Simulation summary

| Crystal | Symmetry | System | Theory | Remark | Result |
|---|---|---|---|---|---|
| YZr2Zn9 | R-3m, rhombohedral | - | vdW-DF3-opt1 | - | density of states within about 0.4 eV of the Fermi energy 0.678 states/eV per atom |
| ScHf2Zr4Ti | P4/mmm, tetragonal | vanadium substituting for titanium, 1/4 substitution | PBEsol | - | density of states within about 0.4 eV of the Fermi energy 1.456 states/eV per atom; spin polarization around the Fermi energy 1.20 %; largest local magnetic moment (spin contribution) 1.059 μB |
| SnSb3 | Pmm2, orthorhombic | bismuth substituting for antimony (Bi_Sb) (next to 2 Sb and 4 Sn), 1/24 substitution | r²SCAN+SOC | doubtful: the cells may differ in a second way, such as a distortion that only some of them made, so their differences needn't come from the stated change | density of states within about 0.4 eV of the Fermi energy 0.442 states/eV per atom |
| YCu2O4 | C2/c | As substituting for O, 1 in 16 | r²SCAN | doubtful: the average over energy may be far from the value at the Fermi level itself, and can even change the other way | density of states within about 0.4 eV of the Fermi energy 0.154 states/eV per atom; spin polarization around the Fermi energy 18.61 % |
| RhAl5 | I4/mcm, tetragonal | zinc substituting for aluminum (Zn_Al) (2-fold site), 1/20 substitution | HSE06 | - | density of states within about 0.4 eV of the Fermi energy 0.278 states/eV per atom |
| Sc4RuIr3 | I4/mmm, tetragonal | neutral antisite ruthenium on the iridium sublattice (Ru_Ir) (site 2 of 2), 32 atoms/cell | HSE06 | - | density of states within about 0.4 eV of the Fermi energy 0.290 states/eV per atom |
| Pd2Co8Ni | C2/m, monoclinic | - | PBEsol | - | density of states within about 0.4 eV of the Fermi energy 1.046 states/eV per atom; spin polarization around the Fermi energy -64.83 %; largest local magnetic moment (spin contribution) 1.772 μB |
| Ti5Ge | Cmmm, orthorhombic | - | r²SCAN | - | density of states within about 0.4 eV of the Fermi energy 1.134 states/eV per atom |